First-principles data

## bare C54-TiSi2(001), Zr atom (in C9H17N2Zr; bonded to 2 N and 5 C, and to 2 Si and Ti of the surface) of reacted ZrCp(NMe2)3 (split into C9H17N2Zr (on Si and Ti) and C2H6N (on Ti)), coverage 0.64 per nm²
r2SCAN ΔSCF on r2SCAN+rVV10 geometries results
remark: its lab check passed, but had no case like this; the thin slab distorts; the surface is metastable, as it has a lower form; its calibration, in a metal, may not carry over; other products may be lower; less sure for a transition metal in a compound
core-level Zr 3d5/2 binding energy (from the Fermi level, calibrated to one measured line): 180.09 eV

## hydroxylated (-111) face of monoclinic-phase ZrO2 bearing 4.5 bridging OH groups per square nanometer, surface Zr atom (bonded to 6 O, and to Cl of the adsorbate; 1.5 Å below the adsorbate-free surface's top heavy atom) beside intact adsorbed AlMe2Cl, adsorbed at a surface density of 0.75 × 10¹⁴ per cm²
r2SCAN ΔSCF on r2SCAN+rVV10 geometries results
remark: its lab check passed, but had no case like this; partly dissociated, with a bond stretched by over 18%; its calibration, in a metal, may not carry over; a bond of the surface opens; less sure for a transition metal in a compound
core-level Zr 3d5/2 binding energy (from the vacuum level of the adsorbate-free surface, calibrated to one measured line): 186.24 eV

## hydroxyl-terminated α-Al2O3(0001) at a bridging OH coverage of 15.3 nm⁻², Zr atom (in a molecule with no bond to the surface; bonded to 3 N and 5 C) of intact adsorbed ZrCp(NMe2)3, adsorbed at a surface density of 0.73 × 10¹⁴ per cm²
r2SCAN ΔSCF on r2SCAN+rVV10 geometries results
remark: its lab check passed, but had no case like this; its calibration, in a metal, may not carry over; less sure for a transition metal in a compound
core-level Zr 3d5/2 binding energy (from the vacuum level of the adsorbate-free surface, calibrated to one measured line): 184.60 eV

## bare 2×2 adatom–rest-atom reconstructed (111) face of Si, Zr atom (in Cl3Zr; bonded to 3 Cl, and to 2 Si of the surface) of reacted ZrCl4 (split into Cl3Zr (on Si) and Cl (on Si)), adsorbed at a surface density of 0.65 × 10¹⁴ per cm²
PBEsol ΔSCF on r2SCAN+rVV10 geometries results
remark: its lab check passed, but had no case like this; the real surface's full reconstruction is left out; its calibration, in a metal, may not carry over; other products may be lower; less sure, as electrons probably drifted into a level that the hole pulls down; less sure for a transition metal in a compound
core-level Zr 3d5/2 binding energy (from the vacuum level of the adsorbate-free surface, calibrated to one measured line): 185.44 eV

## clean anatase-TiO2(101) slab, Zr atom (bonded to 4 Cl, and to 3 O of the surface) of intact adsorbed ZrCl4, adsorbed at a surface density of 0.86 × 10¹⁴ per cm²
PBEsol ΔSCF on r2SCAN+rVV10 geometries results
remark: its lab check passed, but had no case like this; its calibration, in a metal, may not carry over; less sure for a transition metal in a compound
core-level Zr 3d5/2 binding energy (from the vacuum level of the adsorbate-free surface, calibrated to one measured line): 187.22 eV

## (111)-oriented TiN with one NH on every N site of the next growth layer, Zr atom (bonded to 4 Cl, and to 3 N of the surface) of intact adsorbed ZrCl4, adsorbed at a surface density of 1.08 × 10¹⁴ per cm²
PBEsol ΔSCF on r2SCAN+rVV10 geometries results
remark: its lab check passed, but had no case like this; an idealized termination; its calibration, in a metal, may not carry over; less sure for a transition metal in a compound
core-level Zr 3d5/2 binding energy (from the Fermi level, calibrated to one measured line): 181.15 eV